- methylated amorphous SiO2 (a model of SiOCH), with 2.8 Si-CH3 and 1.4 OH per nm², isopropoxodimethylaluminium adsorbed, 1.45 nm² cell: transition-state theory on rev-vdW-DF2//r2SCAN+rVV10 (remark: not checked against measurements; one patch of a glass that a learned potential made; the slab may have a lower form) log10(k$_{des}$/s⁻¹) for molecular desorption at 150 °C 11.6
- pristine Cu(111), HfCl4 adsorbed on a full inhibitor layer of butylphosphonic acid (bound by BuPO3H2 → PC4H10O3* + ½ H2; 5.4 per nm²), less one molecule per cell,, cell footprint 1.48 nm²: transition-state theory on optB88-vdW//r2SCAN+rVV10 (remark: not checked against measurements; the adsorbed precursor has a lower state, perhaps behind a barrier; the reference layer relaxed to a lower form; with estimated vibrations) log10(k$_{des}$/s⁻¹) for molecular desorption at 150 °C 12.9
- bare Ru(0001), bis(ethylcyclopentadienyl)ruthenium adsorbed on a full inhibitor layer of 2,2,6,6-tetramethyl-3,5-heptanedione (enol) (bound by Hthd → C11H19O2* + ½ H2; 1.9 per nm²), 1.57 nm² cell: transition-state theory on optB88-vdW//r2SCAN+rVV10 (remark: not checked against measurements; with estimated vibrations) log10(k$_{des}$/s⁻¹) for molecular desorption at 150 °C 9.9, log10(k$_{des}$/s⁻¹) for molecular desorption at 250 °C 11.5, log10(k$_{des}$/s⁻¹) for molecular desorption at 350 °C 12.6
- amorphous Si$_3$N$_4$ with 4.3×10¹⁴ cm⁻² NH$_2$ and 4.3×10¹⁴ cm⁻² NH, tricarbonyl(trimethylenemethane)ruthenium adsorbed on a full inhibitor layer of butanoic acid (bound by nPrCOOH + NH2* → C4H7O2* + NH3; 4.3 per nm²), less one molecule per cell,, cell footprint 1.16 nm²: transition-state theory on rev-vdW-DF2//r2SCAN+rVV10 (remark: not checked against measurements; one patch of a glass that a learned potential made; the slab has a lower form; with estimated vibrations) log10(k$_{des}$/s⁻¹) for molecular desorption at 150 °C 12.4
- pristine Mo(110), trimethylgallium adsorbed on a full inhibitor layer of butanethiol (bound by BuSH → C4H9S* + ½ H2; 5.9 per nm²), cell footprint 1.54 nm²: transition-state theory on optB88-vdW//r2SCAN+rVV10 (remark: not checked against measurements; with estimated vibrations) log10(k$_{des}$/s⁻¹) for molecular desorption at 150 °C 11.4, log10(k$_{des}$/s⁻¹) for molecular desorption at 250 °C 12.3, log10(k$_{des}$/s⁻¹) for molecular desorption at 350 °C 12.9
- a-Al$_2$O$_3$ with a surface OH coverage of 7.2 per nm², MoO2Cl2 adsorbed on a full inhibitor layer of hexanethiol (bound by HexSH + OH* → C6H13S* + H2O; 4.5 per nm²), less one molecule per cell,, cell footprint 1.11 nm²: transition-state theory on HSE06-D3(BJ)//r2SCAN+rVV10 (remark: not checked against measurements; one patch of a glass that a learned potential made; the slab has a lower form; with estimated vibrations) log10(k$_{des}$/s⁻¹) for molecular desorption at 250 °C 11.5, log10(k$_{des}$/s⁻¹) for molecular desorption at 400 °C 12.6
- clean TiN(100) surface, (benzene)(1,3-cyclohexadiene)ruthenium adsorbed on a full inhibitor layer of acetylacetone (enol) (bound by Hacac → C5H7O2* + ½ H2; 3.4 per nm²), less one molecule per cell,, cell footprint 1.78 nm²: transition-state theory on optB88-vdW//r2SCAN+rVV10 (remark: not checked against measurements; its electronic state is in doubt; with estimated vibrations) log10(k$_{des}$/s⁻¹) for molecular desorption at 150 °C 10.3, log10(k$_{des}$/s⁻¹) for molecular desorption at 250 °C 11.8, log10(k$_{des}$/s⁻¹) for molecular desorption at 350 °C 12.8
- a-HfO$_2$ with a surface OH coverage of 6.7 per nm², tetrakis(ethylmethylamido)hafnium adsorbed on a full inhibitor layer of butanethiol (bound by BuSH + OH* → C4H9S* + H2O; 3.3 per nm²), cell footprint 1.19 nm²: transition-state theory on HSE06-D3(BJ)//r2SCAN+rVV10 (remark: not checked against measurements; one patch of a glass that a learned potential made; with estimated vibrations) log10(k$_{des}$/s⁻¹) for molecular desorption at 150 °C 11.1, log10(k$_{des}$/s⁻¹) for molecular desorption at 250 °C 12.9
- pristine W(110), (cyclopentadienyl)tris(dimethylamido)hafnium adsorbed on a full inhibitor layer of ethanol (bound by EtOH → C2H5O* + ½ H2; 6.7 per nm²), less one molecule per cell,, cell footprint 1.48 nm²: transition-state theory on rev-vdW-DF2//r2SCAN+rVV10 (remark: not checked against measurements; its electronic state is in doubt; the reference layer relaxed to a lower form; with estimated vibrations) log10(k$_{des}$/s⁻¹) for molecular desorption at 150 °C 12.2
- pristine Co(0001), bis(ethylcyclopentadienyl)ruthenium adsorbed on a full inhibitor layer of acetic acid (bound by AcOH → C2H3O2* + ½ H2; 6.8 per nm²), cell footprint 1.47 nm²: transition-state theory on optB88-vdW//r2SCAN+rVV10 (remark: not checked against measurements; with estimated vibrations) log10(k$_{des}$/s⁻¹) for molecular desorption at 150 °C 10.1, log10(k$_{des}$/s⁻¹) for molecular desorption at 250 °C 11.7, log10(k$_{des}$/s⁻¹) for molecular desorption at 350 °C 12.7
- pristine Pt(111), full inhibitor layer of aniline (bound by aniline → aniline*), surface cell area 1.67 nm², 1.8 molecules nm⁻²: transition-state theory on rev-vdW-DF2//r2SCAN+rVV10 (remark: r2SCAN+rVV10 missed its lab check on layers' densities and losses) log10(k$_{des}$/s⁻¹) for molecular desorption at 150 °C 3.2, log10(k$_{des}$/s⁻¹) for molecular desorption at 250 °C 6.4, log10(k$_{des}$/s⁻¹) for molecular desorption at 350 °C 8.5, log10(k$_{des}$/s⁻¹) for molecular desorption at 450 °C 10.0